DFT results

Calculations on SnLa2O5 (110) (Pnma) with r²SCAN yield a surface energy of 0.9 J/m2.
Calculations on PbRh2Ba2 (001) (Immm) with r²SCAN yield a surface energy of 0.5 J/m2.
With r²SCAN, we obtain for SnZn15Ge16As8P24 (110) (P1) (remark: may be polar) a surface energy of 0.8 J/m2.
Calculations on CuCo2Y2 (112) (Immm) with r²SCAN yield a surface energy of 1.4 J/m2.
With r²SCAN, we obtain for Rh6HfSiP3 (20-21) (P-6) a surface energy of 1.7 J/m2.